Computed values

formula & space group & system & theory & remark & (3+/2+) CTL above the VBM [eV] & (3+/2+) CTL below the CBM [eV] & (2+/+) CTL above the VBM [eV] & (2+/+) CTL below the CBM [eV] & (+/0) CTL above the VBM [eV] & (+/0) CTL below the CBM [eV] \\
\hline
wurtzite InN & P63mc & interstitial As & HSE06 + a hydrogenic model with r2SCAN's band mass & an unsure finite-size correction; a lower state may be missing; this method missed its lab check & 0.63 & 0.05 & 0.66 & 0.02 & 0.68 & 0.00 \\